## BaPbHf₂B₄O₁₂ in R3̄, temperature: 300
Boltzmann equation in PET-MAD, on a structure that the potential relaxed and DFT didn't results
average κL at 300 K (MLIP, BTE): 1.65 W/(m K)
highest principal lattice thermal conductivity at 300 K from the Peierls–Boltzmann equation with a machine-learned force field: 1.87 W/(m K)
MLIP-BTE phonon thermal conductivity at 300 K, minimised over all directions: 1.19 W/(m K)
highest-to-lowest directional ratio of lattice thermal conductivity κl at 300 K obtained by solving the BTE with a machine learning potential (MLP): 1.57
mean phonon thermal conductivity κph at 300 K for isotopically pure material (Boltzmann transport, machine-learned force field): 1.66 W/(m K)
average phonon linewidth-to-frequency ratio at 300 K from the Boltzmann transport equation with a machine-learned interatomic potential: 4.46 %